Calculated properties

1. isolated Hf adatom on Pt(111) at an A step (square microfacet): DFT-PBEsol (remark: the adatom is metastable, as it's lower once it enters or rearranges the surface) distance to the nearest Pt atom at the step's foot 2.54 Å, Bader atomic charge at the step foot 1.67 e, size of the Hirshfeld local spin moment at the step foot 0.00 μ_B